ordered Cs<sub>2</sub>Sr<sub>0.5</sub>Ca<sub>0.5</sub>MgBi<sub>2</sub> (space group I-42m) was studied in HSEsol (remark: doubtful: it includes the strain energy of another functional's geometry), where its E<sub>mix</sub> (ref. Cs<sub>2</sub>SrMgBi<sub>2</sub> and Cs<sub>2</sub>CaMgBi<sub>2</sub>, both P-4m2) equals 0.728 meV per atom.